Computed values

Calculations on a (001) film of Sc2InN3 (about 10 Å thick ({110} on the underlying cubic axes), with Al for the outermost Sc) with HSE06 yield an ionisation energy of 5.5 eV.